First-principles data

Crystal	System	Theory	Remark	ε_∞ (mean)
tetragonal (P42/nmc) HfO2 with Al on 12.5% of the cation sites and Ta on 12.5% of the cation sites	stress-free, one quasi-random Hf24Al4Ta4O64 cell	PBEsol	not checked against measurements; the tetragonal cell is distorted, and is tetragonal only on average	5.01
tetragonal (P42/nmc) HfO2 with La on 6.25% of the cation sites and compensating vacancies on 1.56% of the O sites	stress-free, one quasi-random Hf30La2O63 cell	r2SCAN	not checked against measurements; the tetragonal cell is distorted, and is tetragonal only on average	4.69
Pb-substituted m-phase HfO₂ (P21/c) with a Pb cation fraction of 6.25% and a compensating O-vacancy fraction of 3.12%	fully relaxed Hf₃₀Pb₂O₆₂ supercell, one special quasi-random structure	PBEsol	not checked against measurements	5.13
polar orthorhombic (Pca21) Hf0.5Zr0.5O2 with Sc on 3.12% of the cation sites and P on 3.12% of the cation sites	stress-free, one quasi-random Hf15Zr15ScPO64 cell	PBEsol	not checked against measurements	5.24
tetragonal (P42/nmc) ZrO2 with Al on 6.25% of the cation sites and compensating vacancies on 1.56% of the O sites	clamped to the polar phase's (111) plane at 0% biaxial strain, in its own lowest orientation, one quasi-random Zr30Al2O63 cell	PBEsol	not checked against measurements	5.41
cation–anion codoped Pca2₁ ZrO₂ (Ta on 3.12% of cation sites, N on 1.56% of anion sites)	fully relaxed Zr₃₁TaO₆₃N supercell, one special quasi-random structure	r2SCAN	not checked against measurements	5.12
monoclinic P21/c Hf₀.₅Zr₀.₅O₂ co-doped with Ga (12.5%) and Ta (12.5%) on the cation sublattice	fully relaxed Hf₁₂Zr₁₂Ga₄Ta₄O₆₄ supercell, one special quasi-random structure	r2SCAN	not checked against measurements	4.75
Mg-substituted m-phase Hf₀.₅Zr₀.₅O₂ (P21/c) with a Mg cation fraction of 6.25% and a compensating O-vacancy fraction of 3.12%	fully relaxed Hf₁₅Zr₁₅Mg₂O₆₂ supercell, one special quasi-random structure	r²SCAN+rVV10	not checked against measurements	4.58
tetragonal (P42/nmc) Hf0.5Zr0.5O2 with Ti on 37.5% of the cation sites	stress-free, one quasi-random Ti12Hf10Zr10O64 cell	r2SCAN	not checked against measurements; the tetragonal cell is distorted, and is tetragonal only on average	5.41
tetragonal (P42/nmc) Hf0.5Zr0.5O2 with Ca on 3.12% of the cation sites and compensating vacancies on 1.56% of the O sites	clamped to the polar phase's (111) plane at +1% biaxial strain, in its own lowest orientation, one quasi-random Zr16Hf15CaO63 cell	PBEsol	not checked against measurements; the tetragonal cell is distorted, and is tetragonal only on average	5.28
tetragonal (P42/nmc) HfO2 with La on 6.25% of the cation sites, Si on 3.12% of the cation sites and compensating vacancies on 1.56% of the O sites	stress-free, one quasi-random Hf29La2SiO63 cell	HSE06	not checked against measurements; the tetragonal cell is distorted, and is tetragonal only on average; the cell is held, and may deform if free	4.34
orthorhombic Pca2_1 HfO₂:Zr with Zr on 75% of cation sites and the dopants put into adjacent cation planes in turn, the planes normal to the polar phase's c axis	Zr₂₄Hf₈O₆₄ supercell, zero stress	r²SCAN+rVV10	not checked against measurements	4.98
polar orthorhombic (Pca21) HfO₂ with Gd on 6.25% of the cation sites and Ta on 6.25% of the cation sites	fully relaxed Hf₂₈Gd₂Ta₂O₆₄ supercell, one special quasi-random structure	LDA	not checked against measurements	5.21
gadolinium–gallium co-doped tetragonal Hf₀.₅Zr₀.₅O₂ (P42/nmc), on 6.25% and 6.25% of cation sites respectively, with 3.12% of O sites vacant as compensation	fully relaxed Hf₁₄Zr₁₄Gd₂Ga₂O₆₂ supercell, one special quasi-random structure	LDA	not checked against measurements	5.24
monoclinic (P21/c) HfO₂ with V on 3.12% of cation sites and N on 1.56% of anion sites	fully relaxed Hf₃₁VO₆₃N supercell, one special quasi-random structure	PBEsol	not checked against measurements	5.08
tetragonal (P42/nmc) phase of ZrO₂ doped with Ga on 12.5% of cation sites, with 3.12% of the O sites vacant for charge compensation	in-plane lattice fixed to the polar phase's (111) plane at -2% biaxial strain, most stable orientation of this phase, one Zr₂₈Ga₄O₆₂ special quasirandom structure	PBEsol	not checked against measurements; the tetragonal cell is distorted, and is tetragonal only on average	5.37
monoclinic (P21/c) HfO2 with Mo on 6.25% of the cation sites and compensating vacancies on 3.12% of the cation sites	stress-free, one quasi-random Hf29Mo2O64 cell	HSE06	not checked against measurements	4.39
tetragonal (P42/nmc) HfO2 with Ti on 6.25% of the cation sites	clamped to the polar phase's (111) plane at +3% biaxial strain, in its own lowest orientation, one quasi-random Hf30Ti2O64 cell	PBEsol	not checked against measurements; the tetragonal cell is distorted, and is tetragonal only on average	5.19
cation–anion codoped Pca2₁ HfO₂ (Sc on 12.5% of cation sites, F on 6.25% of anion sites)	fully relaxed Hf₂₈Sc₄O₆₀F₄ supercell, one special quasi-random structure	PBEsol	not checked against measurements	4.97
tetragonal (P42/nmc) phase of Hf₀.₅Zr₀.₅O₂ doped with Gd on 12.5% of cation sites, with 3.12% of the O sites vacant for charge compensation	in-plane lattice fixed to the polar phase's (001) plane at +2% biaxial strain, most stable orientation of this phase, one Hf₁₄Zr₁₄Gd₄O₆₂ special quasirandom structure	r²SCAN+rVV10	not checked against measurements; the tetragonal cell is distorted, and is tetragonal only on average	4.75
monoclinic (P21/c) Hf0.75Zr0.25O2 with Ba on 3.12% of the cation sites and compensating vacancies on 1.56% of the O sites	stress-free, one quasi-random Hf23Zr8BaO63 cell	r²SCAN+rVV10	not checked against measurements	4.65
monoclinic (P21/c) Hf0.5Zr0.5O2 with La on 6.25% of the cation sites, Ti on 3.12% of the cation sites and compensating vacancies on 1.56% of the O sites	stress-free, one quasi-random Zr15Hf14La2TiO63 cell	HSE06	not checked against measurements	4.38
tetragonal (P42/nmc) phase of Hf₀.₅Zr₀.₅O₂ doped with Sr on 6.25% of cation sites, with 3.12% of the O sites vacant for charge compensation	fully relaxed Hf₁₅Zr₁₅Sr₂O₆₂ supercell, one special quasi-random structure	HSE06	not checked against measurements; the tetragonal cell is distorted, and is tetragonal only on average	4.46
Yb-substituted m-phase HfO₂ (P21/c) with an Yb cation fraction of 6.25% and a compensating O-vacancy fraction of 1.56%	fully relaxed Hf₃₀Yb₂O₆₃ supercell, one special quasi-random structure	HSE06	not checked against measurements	4.21
Sn-doped polar orthorhombic HfO₂ (Pca2₁) with Sn on 6.25% of cation sites	fully relaxed Hf₃₀Sn₂O₆₄ supercell, one special quasi-random structure	HSE06	not checked against measurements	4.41
Ce-doped polar orthorhombic HfO₂ (Pca2₁) with Ce on 25% of cation sites	fully relaxed Hf₂₄Ce₈O₆₄ supercell, one special quasi-random structure	LDA	not checked against measurements	5.85
monoclinic (P21/c) ZrO2 with Zn on 6.25% of the cation sites and compensating vacancies on 3.12% of the O sites	stress-free, one quasi-random Zr30Zn2O62 cell	r²SCAN+rVV10	not checked against measurements	4.79
polar orthorhombic (Pca21) HfO₂ with Si on 3.12% of the cation sites and Sn on 3.12% of the cation sites	fully relaxed Hf₃₀SiSnO₆₄ supercell, one special quasi-random structure	r²SCAN+rVV10	not checked against measurements	4.68
tetragonal (P42/nmc) HfO2 with Sc on 6.25% of the cation sites and compensating vacancies on 1.56% of the O sites	clamped to the polar phase's (001) plane at -2% biaxial strain, in its own lowest orientation, one quasi-random Hf30Sc2O63 cell	r2SCAN	not checked against measurements	4.74
tetragonal (P42/nmc) phase of ZrO₂ doped with Mg on 3.12% of cation sites, with 1.56% of the O sites vacant for charge compensation	in-plane lattice fixed to the polar phase's (111) plane at -2% biaxial strain, most stable orientation of this phase, one Zr₃₁MgO₆₃ special quasirandom structure	PBEsol	not checked against measurements	5.48
ZrO₂ (polar orthorhombic Pca2₁) doped with Gd on 18.8% of the cation sublattice and charge-balanced by vacancies on 4.69% of O sites	fully relaxed Zr₂₆Gd₆O₆₁ supercell, one special quasi-random structure	PBEsol	not checked against measurements; the polar phase is strongly distorted; a more distorted form of the stress-free polar phase is lower	5.27
Pr-substituted m-phase HfO₂ (P21/c) with a Pr cation fraction of 6.25% and a compensating O-vacancy fraction of 1.56%	fully relaxed Hf₃₀Pr₂O₆₃ supercell, one special quasi-random structure	PBEsol	not checked against measurements	4.93